First-principles data

At the HSE06+SOC level, the MgS–CdMgS (Cd content 12.5%) heterointerface, (001) orientation, at the in-plane lattice constant of GaAs shows a conduction band offset ΔE_c (positive if lower in MgS) of -0.295 eV, a valence band offset ΔE_v (positive if lower in Cd0.125Mg0.875S) of -0.189 eV, a theoretical energy gap of MgS of 4.534 eV and a theoretical energy gap of Cd0.125Mg0.875S of 4.050 eV.
At the HSE06+SOC level, the Ge–SiGe (Ge content 87.5%) heterointerface, (001) orientation, at the in-plane lattice constant of Ge0.875Sn0.125 shows a conduction band offset ΔE_c (positive if lower in Ge) of 0.089 eV, a valence band offset ΔE_v (positive if lower in Si0.125Ge0.875) of 0.062 eV, a theoretical energy gap of Ge of 0.401 eV and a theoretical energy gap of Si0.125Ge0.875 of 0.552 eV.